Calculated properties

Within r²SCAN+rVV10 with independent particles and HSE06's gap, at 1550 nm, monoclinic Cs3AgAuI5 [Cc] (gap: HSE06, wavelength: 1550, thickness: 500) is found to have a real part of the refractive index at 1550 nm (provided the direct gap exceeds the photon energy) of 2.00 and an optical birefringence at λ = 1550 nm (provided ħω is below the direct bandgap) of 0.067.
Within DFT-HSE06, rhombohedral ZrGeO3 [R-3] is found to have a computed Eg of 3.09 eV.
Within r²SCAN+D4, trigonal Bi2Ti2S5 [P-3m1] is found to have a formation energy from the elements of -0.99 eV per atom.
Mg2TaN3 [C2/m] was studied in r²SCAN with independent particles and HSE06's gap, where absorption reaches 1 per μm (remark: by direct transitions alone, 1.08 eV above the indirect gap), where its absorption onset (α = 1 μm⁻¹) equals 3.23 eV.
NaMnP [P4/nmm] was studied in DFT-r2SCAN, where its formation energy from the elements equals -0.71 eV per atom.
Within r²SCAN+rVV10, tetragonal Li5InS2 [P4/nmm] is found to have a formation energy from the elements of -1.16 eV per atom.
Within r²SCAN+rVV10, LiMgSb [P63mc] is found to have a crystallographic density Dx of 3.52 g/cm^3, a formation energy ΔEcp relative to the most competing phases of 76 meV atom⁻¹ and a cohesive energy of 2.69 eV per atom.
rhombohedral BaSi2 [R-3m] was studied in r²SCAN+rVV10, where its magnetic moment per atom equals 0.00 Bohr magnetons per atom.